When the band of the Si-H stretch of SiH bonded to three Si (the lower in wavenumber of 2 such; one mode per cell) at the reacting site after the step Si-H* + SiMe3(NMe2) → Si-SiMe3* + HNMe2 on H-terminated Si(110) (one H per surface Si atom) (1.3 nm² surface cell) is calculated with r2SCAN+rVV10 (remark: not checked against measurements; this method's intensities are noisy on Si and Ge, and weak ones by twofold or more; the product may have lower forms), the IIR per cell (E ⊥ surface) is 6.4 km/mol.